Computed values

monoclinic Ni1 Ti1 (P2₁/m) ((010) in-plane biaxial strain of -3%) was studied in GGA-PBE, where its wavenumber of the lowest-lying optical phonon at the Brillouin zone centre (negative if imaginary) equals 155.1 cm^-1.
CdCl2-type CoCl₂ ((0001) in-plane biaxial strain of -2.25%) was studied in r2SCAN meta-GGA, where its highest spin moment of any atom equals 2.546 Bohr magnetons. Measurements on unstrained CoCl2 (rhombohedral, R-3m) find an ordered moment of 3 μB (for Co, neutron diffraction).
PdSb (P63/mmc) (started as wurtzite) was studied in GGA-PBE (remark: doubtful), where its ⟨v_F⟩ equals 6.411 10⁵ m/s.
Within SCAN, trigonal Al1 As6 Ga1 In4 (P3m1) ((0001) in-plane biaxial strain of +1.6%) is found to have a calculated min. direct gap of 0.198 eV.
MnFe3 (C2/m) was studied in r2SCAN meta-GGA, where its calculated electronic band gap equals 0.00 eV.
Within GGA-PBE, trigonal Bi2 Ni1 (P31m) (cell parameters taken from PtBi₂) (remark: doubtful) is found to have a density of states within about 0.2 eV of the Fermi energy of 0.535 states/eV per atom.
Within PBE+rVV10L, Mn2SbCl (P-6m2) is found to have a net magnetization of 0.00 Bohr magnetons per atom.
NiZnSn2 (P-3m1) was studied in PET-OMat-S (machine-learned potential), where its B_0 equals 75 GPa.